r²SCAN gives orthorhombic NiCuAl [#63] an ε2^inter(0.5 eV) of 34, an ε2^inter(0.75 eV) of 42, an ε2^inter(1 eV) of 33, an ε2^inter(1.25 eV) of 23, an ε2^inter(1.5 eV) of 16 and an ε2^inter(2 eV) of 9.2. r²SCAN predicts that orthorhombic SrIn4 [#63] has a hyperbolic window width of 0.00 eV and an avg. Im ε_inter for λ from 800 to 2500 nm of 59.